1. AlGaMgO4 in Imma: DFT (PBEsol) static dielectric constant 9.2